Calculated properties

InPd12Y3 in P4/mmm | DFT (r2SCAN) | resistivity times mean free path along worst axis: 26.3 ×10⁻¹⁶ Ω m²